According to LDA, KLaTi2O6 [P4/mmm] (+1.5% biaxial strain in the (100) plane) has an energy relative to the unstrained structure of 6.254 meV per atom and a ⟨σ∥⟩ (tension positive) of 5.951 GPa.
According to rigid-ion Morse (force field), MgZn4O5 [I-4m2] (-4.5% biaxial strain in the (100) plane, other dimensions held) has an energy relative to the unstrained structure of 53.59 meV per atom and a ⟨σ∥⟩ (tension positive) of -17.85 GPa.
At the r2SCAN level, TiSi2O6 [C222] (-0.8% uniaxial strain along [010]) shows an energy relative to the unstrained structure of 0.221 meV per atom and an axial stress under uniaxial loading (tensile positive) of -0.670 GPa.
At the PBE level, Ga5AlAs6 [Cm] (+1.5% biaxial strain in the (001) plane, other dimensions held) shows an energy relative to the unstrained structure of 5.089 meV per atom and a ⟨σ∥⟩ (tension positive) of 2.213 GPa.
According to SevenNet-0 (machine-learned potential), Sr2HfRuO6 [I4/m] (+2% biaxial strain in the (100) plane, other dimensions held) has an energy relative to the unstrained structure of 11.41 meV per atom and a ⟨σ∥⟩ (tension positive) of 6.610 GPa.
According to HSE06, Pb3Ti2SnO9 [P4mm] (+1.5% biaxial strain in the (001) plane) (remark: doubtful: it includes the strain energy of another functional's geometry) has an energy relative to the unstrained structure of 4.507 meV per atom.
At the PBEsol level, LaLuAl2O6 [Imm2] (-0.5% biaxial strain in the (100) plane) shows an energy relative to the unstrained structure of 0.829 meV per atom and a ⟨σ∥⟩ (tension positive) of -2.241 GPa.
According to rigid-ion Morse (force field), cubic BaZrO3 (+0.75% uniaxial strain along [001]) has an energy relative to the unstrained structure of 0.867 meV per atom and an axial stress under uniaxial loading (tensile positive) of 2.474 GPa.
At the PET-OMat-S (machine-learned potential) level, Bi2FeAlO6 [R3] (+2% biaxial strain in the (0001) plane) (remark: not the ground state) shows an energy relative to the unstrained structure of 9.771 meV per atom and a ⟨σ∥⟩ (tension positive) of 6.198 GPa.
According to LDA, ZnSnN2 [R3m] (-1% biaxial strain in the (0001) plane) has an energy relative to the unstrained structure of 3.036 meV per atom and a ⟨σ∥⟩ (tension positive) of -3.665 GPa.
According to PBE, cubic perovskite BaTiO3 (+1.5% biaxial strain in the (110) plane) has an energy relative to the unstrained structure of 6.151 meV per atom and a ⟨σ∥⟩ (tension positive) of 4.886 GPa.
At the r2SCAN level, W2S3Se [Cm] (-1% biaxial strain in the (100) plane) (remark: doubtful: it includes the strain energy of another functional's geometry) shows an energy relative to the unstrained structure of 10.21 meV per atom.
At the MACE-MPA-0 (machine-learned potential) level, In2GaAlO6 [P-6m2] (+1% biaxial strain in the (0001) plane) shows an energy relative to the unstrained structure of 2.082 meV per atom and a ⟨σ∥⟩ (tension positive) of 2.792 GPa.
At the LDA level, a two-dimensional structure of Bi2Te3 (+2.25% biaxial strain in its plane) shows an energy relative to the unstrained structure of 7.747 meV per atom and an average in-plane stress σ2D (+ tensile, − compressive) of 1.607 N/m.
At the PBE level, Mg3ZnO4 [Pm-3m] (+1% biaxial strain in the (001) plane) shows an energy relative to the unstrained structure of 1.485 meV per atom and a ⟨σ∥⟩ (tension positive) of 2.619 GPa.
According to Stillinger-Weber (force field), CdZnS2 [P3m1] (-3.6% uniaxial strain along [0001], other dimensions held) has an energy relative to the unstrained structure of 14.12 meV per atom and an axial stress under uniaxial loading (tensile positive) of -6.016 GPa.
According to Stillinger-Weber (force field), Cd4HgTe5 [R3m] (+0.8% biaxial strain in the (0001) plane) has an energy relative to the unstrained structure of 1.060 meV per atom and a ⟨σ∥⟩ (tension positive) of 0.620 GPa.
According to MACE-MPA-0 (machine-learned potential), SiGe [P-6m2] (-1.5% biaxial strain in the (10-10) plane) has an energy relative to the unstrained structure of 5.283 meV per atom and a ⟨σ∥⟩ (tension positive) of -2.631 GPa.
According to PET-OMAD-S (machine-learned potential), Ge2Si4C [Cm] (-3% biaxial strain in the (010) plane, other dimensions held) has an energy relative to the unstrained structure of 25.62 meV per atom and a ⟨σ∥⟩ (tension positive) of -8.344 GPa.
According to PET-OMAD-S (machine-learned potential), ZnSiO3 [Ibam] (-1.5% biaxial strain in the (001) plane) has an energy relative to the unstrained structure of 0.729 meV per atom and a ⟨σ∥⟩ (tension positive) of -0.368 GPa.
According to GFN1-xTB (tight binding), rock-salt PbTe [Fm-3m] (-0.75% uniaxial strain along [111]) has an energy relative to the unstrained structure of 0.235 meV per atom and an axial stress under uniaxial loading (tensile positive) of -0.303 GPa.
According to PET-OMat-S (machine-learned potential), Hf3Ti4N7 [Immm] (+2.4% shear strain between [100] and [010]) has an energy relative to the unstrained structure of 2.293 meV per atom and a shear stress of 2.957 GPa.
At the PET-OMat-S+D3(BJ) (machine-learned potential) level, Sc2GaIn3N6 [Cm] (-1% biaxial strain in the (100) plane) shows an energy relative to the unstrained structure of 2.303 meV per atom and a ⟨σ∥⟩ (tension positive) of -3.243 GPa.
At the PBEsol level, AlN [F-43m] (+1.6% biaxial strain in the (001) plane, other dimensions held) shows an energy relative to the unstrained structure of 7.062 meV per atom and a ⟨σ∥⟩ (tension positive) of 6.706 GPa.